Calculated properties

## gaseous Rh(hfac)(C2H4), name: (ethylene)(hexafluoroacetylacetonato)rhodium
G0W0@ωB97X-D3(BJ)//ωB97X-D3(BJ) results
remark: not checked against measurements
ionization energy of occupied level 1, counted from the highest, degenerate levels grouped: 8.1 eV
ionization energy of occupied level 2, counted from the highest, degenerate levels grouped: 8.5 eV
ionization energy of occupied level 3, counted from the highest, degenerate levels grouped: 9.2 eV
ionization energy of occupied level 4, counted from the highest, degenerate levels grouped: 9.2 eV
ionization energy of occupied level 5, counted from the highest, degenerate levels grouped: 10.1 eV
ionization energy of occupied level 6, counted from the highest, degenerate levels grouped: 10.9 eV

## gaseous HfO(OH)2, name: dihydroxooxohafnium
G0W0@ωB97X-D3(BJ)//ωB97X-D3(BJ) results
remark: not checked against measurements
ionization energy of occupied level 1, counted from the highest, degenerate levels grouped: 10.4 eV
ionization energy of occupied level 2, counted from the highest, degenerate levels grouped: 10.5 eV
ionization energy of occupied level 3, counted from the highest, degenerate levels grouped: 10.6 eV
ionization energy of occupied level 4, counted from the highest, degenerate levels grouped: 11.7 eV
ionization energy of occupied level 5, counted from the highest, degenerate levels grouped: 12.2 eV
ionization energy of occupied level 6, counted from the highest, degenerate levels grouped: 12.7 eV

## gaseous IrBr(CO), name: bromo(carbonyl)iridium
G0W0@ωB97X-D3(BJ)//ωB97X-D3(BJ) results
remark: not checked against measurements
ionization energy of occupied level 1, counted from the highest, degenerate levels grouped: 9.4 eV
ionization energy of occupied level 2, counted from the highest, degenerate levels grouped: 9.6 eV
ionization energy of occupied level 3, counted from the highest, degenerate levels grouped: 10.1 eV
ionization energy of occupied level 4, counted from the highest, degenerate levels grouped: 10.9 eV
ionization energy of occupied level 5, counted from the highest, degenerate levels grouped: 11.2 eV
ionization energy of occupied level 6, counted from the highest, degenerate levels grouped: 11.4 eV

## gaseous SiCl3(SH), name: trichloro(sulfanyl)silane
G0W0@ωB97X-D3(BJ)//ωB97X-D3(BJ) results
ionization energy of occupied level 1, counted from the highest, degenerate levels grouped: 10.6 eV
ionization energy of occupied level 2, counted from the highest, degenerate levels grouped: 12.0 eV
ionization energy of occupied level 3, counted from the highest, degenerate levels grouped: 12.4 eV
ionization energy of occupied level 4, counted from the highest, degenerate levels grouped: 13.1 eV
ionization energy of occupied level 5, counted from the highest, degenerate levels grouped: 13.9 eV
ionization energy of occupied level 6, counted from the highest, degenerate levels grouped: 14.9 eV

## gaseous PHMe2, name: dimethylphosphine
G0W0@ωB97X-D3(BJ)//ωB97X-D3(BJ) results
ionization energy of occupied level 1, counted from the highest, degenerate levels grouped: 9.2 eV
ionization energy of occupied level 2, counted from the highest, degenerate levels grouped: 12.0 eV
ionization energy of occupied level 3, counted from the highest, degenerate levels grouped: 12.3 eV
ionization energy of occupied level 4, counted from the highest, degenerate levels grouped: 14.3 eV
ionization energy of occupied level 5, counted from the highest, degenerate levels grouped: 15.1 eV
ionization energy of occupied level 6, counted from the highest, degenerate levels grouped: 18.5 eV

## gaseous GeCl2(OMe), name: dichloro(methoxo)germanium
G0W0@ωB97X-D3(BJ)//ωB97X-D3(BJ) results
remark: not checked against measurements
ionization energy of occupied level 1, counted from the highest, degenerate levels grouped: 9.4 eV
ionization energy of occupied level 2, counted from the highest, degenerate levels grouped: 11.3 eV
ionization energy of occupied level 3, counted from the highest, degenerate levels grouped: 11.6 eV
ionization energy of occupied level 4, counted from the highest, degenerate levels grouped: 11.9 eV
ionization energy of occupied level 5, counted from the highest, degenerate levels grouped: 11.9 eV
ionization energy of occupied level 6, counted from the highest, degenerate levels grouped: 12.1 eV

## gaseous CFClBr, name: bromochlorofluoromethyl radical
G0W0@ωB97X-D3(BJ)//ωB97X-D3(BJ) results
remark: not checked against measurements
ionization energy of occupied level 1, counted from the highest, degenerate levels grouped: 9.2 eV
ionization energy of occupied level 2, counted from the highest, degenerate levels grouped: 11.6 eV
ionization energy of occupied level 3, counted from the highest, degenerate levels grouped: 12.0 eV
ionization energy of occupied level 4, counted from the highest, degenerate levels grouped: 13.0 eV
ionization energy of occupied level 5, counted from the highest, degenerate levels grouped: 13.2 eV
ionization energy of occupied level 6, counted from the highest, degenerate levels grouped: 14.0 eV

## gaseous AlH(NEtMe2), name: (ethyldimethylamine)hydridoaluminium
G0W0@ωB97X-D3(BJ)//ωB97X-D3(BJ) results
ionization energy of occupied level 1, counted from the highest, degenerate levels grouped: 6.6 eV

## gaseous SnCl4(OMe2), name: tetrachloro(dimethyl ether)tin
G0W0@ωB97X-D3(BJ)//ωB97X-D3(BJ) results
ionization energy of occupied level 1, counted from the highest, degenerate levels grouped: 11.3 eV

## gaseous RuI2(CO)3, name: tricarbonyldiiodoruthenium
G0W0@ωB97X-D3(BJ)//ωB97X-D3(BJ) results
remark: not checked against measurements
ionization energy of occupied level 1, counted from the highest, degenerate levels grouped: 8.7 eV
ionization energy of occupied level 2, counted from the highest, degenerate levels grouped: 9.4 eV
ionization energy of occupied level 3, counted from the highest, degenerate levels grouped: 9.8 eV
ionization energy of occupied level 4, counted from the highest, degenerate levels grouped: 10.0 eV
ionization energy of occupied level 5, counted from the highest, degenerate levels grouped: 11.4 eV
ionization energy of occupied level 6, counted from the highest, degenerate levels grouped: 11.5 eV

## gaseous AcOH, name: acetic acid
G0W0@ωB97X-D3(BJ)//ωB97X-D3(BJ) results
ionization energy of occupied level 1, counted from the highest, degenerate levels grouped: 11.0 eV
ionization energy of occupied level 2, counted from the highest, degenerate levels grouped: 12.3 eV
ionization energy of occupied level 3, counted from the highest, degenerate levels grouped: 14.3 eV
ionization energy of occupied level 4, counted from the highest, degenerate levels grouped: 14.5 eV
ionization energy of occupied level 5, counted from the highest, degenerate levels grouped: 14.9 eV
ionization energy of occupied level 6, counted from the highest, degenerate levels grouped: 16.5 eV

## gaseous CdCl, name: cadmium monochloride
G0W0@ωB97X-D3(BJ)//ωB97X-D3(BJ) results
remark: not checked against measurements
ionization energy of occupied level 1, counted from the highest, degenerate levels grouped: 8.6 eV
ionization energy of occupied level 2, counted from the highest, degenerate levels grouped: 10.8 eV
ionization energy of occupied level 3, counted from the highest, degenerate levels grouped: 11.6 eV
ionization energy of occupied level 4, counted from the highest, degenerate levels grouped: 12.3 eV
ionization energy of occupied level 5, counted from the highest, degenerate levels grouped: 18.8 eV
ionization energy of occupied level 6, counted from the highest, degenerate levels grouped: 19.0 eV

## gaseous ZnCl(O2CH), name: chloro(formato)zinc
G0W0@ωB97X-D3(BJ)//ωB97X-D3(BJ) results
ionization energy of occupied level 1, counted from the highest, degenerate levels grouped: 11.5 eV

## gaseous Al(SiH3)Cl, name: chloro(silyl)aluminium
G0W0@ωB97X-D3(BJ)//ωB97X-D3(BJ) results
remark: not checked against measurements
ionization energy of occupied level 1, counted from the highest, degenerate levels grouped: 7.9 eV
ionization energy of occupied level 2, counted from the highest, degenerate levels grouped: 10.5 eV
ionization energy of occupied level 3, counted from the highest, degenerate levels grouped: 11.2 eV
ionization energy of occupied level 4, counted from the highest, degenerate levels grouped: 12.0 eV
ionization energy of occupied level 5, counted from the highest, degenerate levels grouped: 12.8 eV
ionization energy of occupied level 6, counted from the highest, degenerate levels grouped: 14.1 eV

## gaseous NbEtF4, name: ethyltetrafluoroniobium
G0W0@ωB97X-D3(BJ)//ωB97X-D3(BJ) results
remark: not checked against measurements
ionization energy of occupied level 1, counted from the highest, degenerate levels grouped: 10.9 eV
ionization energy of occupied level 2, counted from the highest, degenerate levels grouped: 13.5 eV
ionization energy of occupied level 3, counted from the highest, degenerate levels grouped: 13.9 eV
ionization energy of occupied level 4, counted from the highest, degenerate levels grouped: 14.7 eV
ionization energy of occupied level 5, counted from the highest, degenerate levels grouped: 14.9 eV
ionization energy of occupied level 6, counted from the highest, degenerate levels grouped: 15.4 eV

## gaseous TeF2, name: tellurium difluoride
G0W0@ωB97X-D3(BJ)//ωB97X-D3(BJ) results
ionization energy of occupied level 1, counted from the highest, degenerate levels grouped: 9.1 eV

## gaseous HMe-amd, name: N,N'-dimethylacetamidine
G0W0@ωB97X-D3(BJ)//ωB97X-D3(BJ) results
ionization energy of occupied level 1, counted from the highest, degenerate levels grouped: 8.5 eV
ionization energy of occupied level 2, counted from the highest, degenerate levels grouped: 9.1 eV
ionization energy of occupied level 3, counted from the highest, degenerate levels grouped: 11.4 eV
ionization energy of occupied level 4, counted from the highest, degenerate levels grouped: 13.3 eV
ionization energy of occupied level 5, counted from the highest, degenerate levels grouped: 13.8 eV
ionization energy of occupied level 6, counted from the highest, degenerate levels grouped: 14.1 eV

## gaseous Zr(NMe2)3(O2CH), name: tris(dimethylamido)(formato)zirconium
G0W0@ωB97X-D3(BJ)//ωB97X-D3(BJ) results
remark: not checked against measurements
ionization energy of occupied level 1, counted from the highest, degenerate levels grouped: 8.1 eV
ionization energy of occupied level 2, counted from the highest, degenerate levels grouped: 8.4 eV
ionization energy of occupied level 3, counted from the highest, degenerate levels grouped: 10.6 eV
ionization energy of occupied level 4, counted from the highest, degenerate levels grouped: 10.8 eV
ionization energy of occupied level 5, counted from the highest, degenerate levels grouped: 11.2 eV
ionization energy of occupied level 6, counted from the highest, degenerate levels grouped: 11.7 eV

## gaseous Cr(CO)5(SMe2), name: pentacarbonyl(dimethyl sulfide)chromium
G0W0@ωB97X-D3(BJ)//ωB97X-D3(BJ) results
remark: not checked against measurements
ionization energy of occupied level 1, counted from the highest, degenerate levels grouped: 7.4 eV
ionization energy of occupied level 2, counted from the highest, degenerate levels grouped: 7.7 eV
ionization energy of occupied level 3, counted from the highest, degenerate levels grouped: 10.2 eV
ionization energy of occupied level 4, counted from the highest, degenerate levels grouped: 12.4 eV
ionization energy of occupied level 5, counted from the highest, degenerate levels grouped: 13.6 eV
ionization energy of occupied level 6, counted from the highest, degenerate levels grouped: 13.6 eV

## gaseous SiEt(NMe2)3, name: tris(dimethylamino)(ethyl)silane
G0W0@ωB97X-D3(BJ)//ωB97X-D3(BJ) results
ionization energy of occupied level 1, counted from the highest, degenerate levels grouped: 7.9 eV
ionization energy of occupied level 2, counted from the highest, degenerate levels grouped: 8.3 eV
ionization energy of occupied level 3, counted from the highest, degenerate levels grouped: 9.0 eV
ionization energy of occupied level 4, counted from the highest, degenerate levels grouped: 10.7 eV
ionization energy of occupied level 5, counted from the highest, degenerate levels grouped: 12.0 eV
ionization energy of occupied level 6, counted from the highest, degenerate levels grouped: 12.1 eV

## gaseous TaF4(NCO), name: tetrafluoro(isocyanato)tantalum
G0W0@ωB97X-D3(BJ)//ωB97X-D3(BJ) results
remark: not checked against measurements
ionization energy of occupied level 1, counted from the highest, degenerate levels grouped: 12.6 eV
ionization energy of occupied level 2, counted from the highest, degenerate levels grouped: 14.8 eV
ionization energy of occupied level 3, counted from the highest, degenerate levels grouped: 15.2 eV
ionization energy of occupied level 4, counted from the highest, degenerate levels grouped: 15.5 eV
ionization energy of occupied level 5, counted from the highest, degenerate levels grouped: 16.1 eV
ionization energy of occupied level 6, counted from the highest, degenerate levels grouped: 16.8 eV

## gaseous NiF(dmap), name: (1-dimethylamino-2-propoxo)fluoronickel
G0W0@ωB97X-D3(BJ)//ωB97X-D3(BJ) results
remark: not checked against measurements
ionization energy of occupied level 1, counted from the highest, degenerate levels grouped: 9.1 eV
ionization energy of occupied level 2, counted from the highest, degenerate levels grouped: 9.6 eV
ionization energy of occupied level 3, counted from the highest, degenerate levels grouped: 9.7 eV
ionization energy of occupied level 4, counted from the highest, degenerate levels grouped: 9.7 eV
ionization energy of occupied level 5, counted from the highest, degenerate levels grouped: 10.4 eV
ionization energy of occupied level 6, counted from the highest, degenerate levels grouped: 10.4 eV

## gaseous ZrCl4(py), name: tetrachloro(pyridine)zirconium
G0W0@ωB97X-D3(BJ)//ωB97X-D3(BJ) results
remark: not checked against measurements
ionization energy of occupied level 1, counted from the highest, degenerate levels grouped: 10.6 eV
ionization energy of occupied level 2, counted from the highest, degenerate levels grouped: 10.9 eV
ionization energy of occupied level 3, counted from the highest, degenerate levels grouped: 11.3 eV
ionization energy of occupied level 4, counted from the highest, degenerate levels grouped: 11.4 eV
ionization energy of occupied level 5, counted from the highest, degenerate levels grouped: 11.5 eV
ionization energy of occupied level 6, counted from the highest, degenerate levels grouped: 11.9 eV

## gaseous La(SMe)3, name: tris(methanethiolato)lanthanum
G0W0@ωB97X-D3(BJ)//ωB97X-D3(BJ) results
remark: not checked against measurements
ionization energy of occupied level 1, counted from the highest, degenerate levels grouped: 8.6 eV
ionization energy of occupied level 2, counted from the highest, degenerate levels grouped: 9.0 eV
ionization energy of occupied level 3, counted from the highest, degenerate levels grouped: 9.2 eV
ionization energy of occupied level 4, counted from the highest, degenerate levels grouped: 12.3 eV
ionization energy of occupied level 5, counted from the highest, degenerate levels grouped: 14.9 eV
ionization energy of occupied level 6, counted from the highest, degenerate levels grouped: 19.4 eV

## gaseous YCp, name: (cyclopentadienyl)yttrium
G0W0@ωB97X-D3(BJ)//ωB97X-D3(BJ) results
remark: not checked against measurements; a ground state's spin is unsure
ionization energy of occupied level 1, counted from the highest, degenerate levels grouped: 5.5 eV
ionization energy of occupied level 2, counted from the highest, degenerate levels grouped: 9.3 eV
ionization energy of occupied level 3, counted from the highest, degenerate levels grouped: 13.4 eV
ionization energy of occupied level 4, counted from the highest, degenerate levels grouped: 13.5 eV
ionization energy of occupied level 5, counted from the highest, degenerate levels grouped: 14.0 eV
ionization energy of occupied level 6, counted from the highest, degenerate levels grouped: 17.8 eV

## gaseous NbMe5, name: pentamethylniobium
G0W0@ωB97X-D3(BJ)//ωB97X-D3(BJ) results
remark: not checked against measurements
ionization energy of occupied level 1, counted from the highest, degenerate levels grouped: 9.2 eV
ionization energy of occupied level 2, counted from the highest, degenerate levels grouped: 10.1 eV
ionization energy of occupied level 3, counted from the highest, degenerate levels grouped: 10.7 eV
ionization energy of occupied level 4, counted from the highest, degenerate levels grouped: 12.4 eV
ionization energy of occupied level 5, counted from the highest, degenerate levels grouped: 13.1 eV
ionization energy of occupied level 6, counted from the highest, degenerate levels grouped: 13.5 eV